Computed values

LuGaF$_6$ [R-3] by r2SCAN => calculated hydrostatic band-gap deformation potential (∂E$_g$/∂ ln V) -0.51 eV, hydrostatic pressure coefficient of E$_g$ 50.4 meV per GPa, calculated change in the minimum direct gap per unit volumetric strain -0.30 eV
scheelite-type AgTcO$_4$ by r²SCAN+rVV10 => calculated hydrostatic band-gap deformation potential (∂E$_g$/∂ ln V) 4.45 eV, hydrostatic pressure coefficient of E$_g$ -76.1 meV per GPa, calculated change in the minimum direct gap per unit volumetric strain 3.78 eV
SrGa$_2$I$_4$ [I4/mmm] by r²SCAN+rVV10 => calculated hydrostatic band-gap deformation potential (∂E$_g$/∂ ln V) 4.75 eV, hydrostatic pressure coefficient of E$_g$ -272.1 meV per GPa, calculated change in the minimum direct gap per unit volumetric strain 4.75 eV
SrV$_2$O$_6$ [C2/m] by r2SCAN => calculated hydrostatic band-gap deformation potential (∂E$_g$/∂ ln V) -0.32 eV, hydrostatic pressure coefficient of E$_g$ 22.6 meV per GPa
BeB$_2$S$_4$ [I-4] by r2SCAN => calculated hydrostatic band-gap deformation potential (∂E$_g$/∂ ln V) 1.87 eV, hydrostatic pressure coefficient of E$_g$ -19.4 meV per GPa, calculated change in the minimum direct gap per unit volumetric strain 1.87 eV
CsCl-type TlI [Pm-3m] by r²SCAN+rVV10 => calculated hydrostatic band-gap deformation potential (∂E$_g$/∂ ln V) 3.64 eV, hydrostatic pressure coefficient of E$_g$ -156.3 meV per GPa, calculated change in the minimum direct gap per unit volumetric strain 2.09 eV
LiAl$_2$Se$_3$I [Cm] by r²SCAN+rVV10 => calculated hydrostatic band-gap deformation potential (∂E$_g$/∂ ln V) -0.92 eV, hydrostatic pressure coefficient of E$_g$ 31.3 meV per GPa, calculated change in the minimum direct gap per unit volumetric strain 0.88 eV
Cs$_2$ZrF$_6$ [Fm-3m] by r2SCAN => calculated hydrostatic band-gap deformation potential (∂E$_g$/∂ ln V) 0.17 eV, hydrostatic pressure coefficient of E$_g$ -11.3 meV per GPa, calculated change in the minimum direct gap per unit volumetric strain 0.17 eV
Cs2TeSeS [Cc] by r²SCAN+rVV10 => calculated hydrostatic band-gap deformation potential (∂E$_g$/∂ ln V) -0.17 eV, hydrostatic pressure coefficient of E$_g$ 10.8 meV per GPa, calculated change in the minimum direct gap per unit volumetric strain -0.39 eV
PdZr$_3$S$_6$ [P31m] by r2SCAN => calculated hydrostatic band-gap deformation potential (∂E$_g$/∂ ln V) 1.49 eV, hydrostatic pressure coefficient of E$_g$ -29.6 meV per GPa, calculated change in the minimum direct gap per unit volumetric strain 3.82 eV